{"compound": "Fe3PtNi4", "space_group": "R-3m", "system": "+2.25% biaxial strain in the (0001) plane, other dimensions held", "method": "EAM (force field)", "strain energy per atom [meV atom⁻¹]": 13.42, "mean in-plane stress (negative in compression) [GPa]": 7.861}
{"compound": "PrAlSn", "space_group": "I41md", "system": "-3% biaxial strain in the (001) plane", "method": "SevenNet-0 (machine-learned potential)", "strain energy per atom [meV atom⁻¹]": 10.18, "mean in-plane stress (negative in compression) [GPa]": -2.184}
{"compound": "rhombohedral In3Al4P3As4", "space_group": "R3m, No. 160", "system": "uniaxial strain ∥ [0001]: +1.6%, transverse dimensions constant", "method": "DFT (r2SCAN)", "strain energy per atom [meV atom⁻¹]": 2.730, "uniaxial stress σ (positive in tension) [GPa]": 2.249}
{"compound": "β-tridymite silicon dioxide", "space_group": "P6_3/mmc, No. 194", "system": "-0.8% uniaxial deformation along [0001]", "method": "non-SCC DFTB (tight binding)", "strain energy per atom [meV atom⁻¹]": 0.694, "uniaxial stress σ (positive in tension) [GPa]": -1.703}
{"compound": "orthorhombic MnFe2Pd4Ni5", "space_group": "Pmm2, No. 25", "system": "(001) plane strained biaxially by +2%", "method": "PET-OMat-S (machine-learned potential)", "strain energy per atom [meV atom⁻¹]": 5.976, "mean in-plane stress (negative in compression) [GPa]": 3.572}
{"compound": "orthorhombic perovskite strontium zirconium oxide", "space_group": "Pnma, No. 62", "system": "-1% uniaxial deformation along [010]", "method": "DFT (PBEsol)", "strain energy per atom [meV atom⁻¹]": 1.067, "uniaxial stress σ (positive in tension) [GPa]": -2.443}
{"compound": "hexagonal ordered Sn0.25Ge0.75", "space_group": "P6_3mc, No. 186", "system": "(0001) plane strained biaxially by +1%", "method": "MACE-MPA-0 (machine-learned potential)", "strain energy per atom [meV atom⁻¹]": 1.896, "mean in-plane stress (negative in compression) [GPa]": 1.129}
{"compound": "hexagonal LuOs3B2", "space_group": "P6/mmm, No. 191", "system": "(10-10) plane strained biaxially by +0.8%", "method": "PET-MAD-S 1.6 (machine-learned potential)", "strain energy per atom [meV atom⁻¹]": 1.641, "mean in-plane stress (negative in compression) [GPa]": 2.548}
{"compound": "AgLi5AlSn", "space_group": "R3m", "system": "-2.4% uniaxial strain along [0001]", "method": "PET-OMAD-S (machine-learned potential)", "strain energy per atom [meV atom⁻¹]": 2.760, "uniaxial stress σ (positive in tension) [GPa]": -2.257}
{"compound": "4H-SiC", "space_group": "P63mc", "system": "+1% biaxial strain in the (0001) plane, other dimensions held", "method": "GFN1-xTB (tight binding)", "strain energy per atom [meV atom⁻¹]": 3.603, "mean in-plane stress (negative in compression) [GPa]": 5.000}
{"compound": "rhombohedral ordered Ta0.2Nb0.8C", "space_group": "R-3m, No. 166", "system": "under +2.25% shear between [11-20] and [0001]", "method": "PET-OMat-S (machine-learned potential)", "strain energy per atom [meV atom⁻¹]": 3.482, "τ [GPa]": 4.357}
{"compound": "orthorhombic lithium ferrophosphate", "space_group": "Pnma, No. 62", "system": "(001) plane strained biaxially by +1%", "method": "PET-OMat-S (machine-learned potential)", "strain energy per atom [meV atom⁻¹]": 1.217, "mean in-plane stress (negative in compression) [GPa]": 1.733}